Simulation summary

Task: estimate the r2SCAN+rVV10 shifted to the HSE06 gap result for C16H12AgClN2O4S (P-1).
Answer: threshold energy for direct absorption of 1 per micrometer 3.85 eV, computed E_onset − E_g 0.08 eV, threshold energy for direct absorption of 10 per micrometer 4.34 eV, direct contribution to the absorption coefficient at 589 nm 0.00 per μm and maximum theoretical PV efficiency for a 0.5-micrometer-thick absorber (direct absorption only) 0.2 %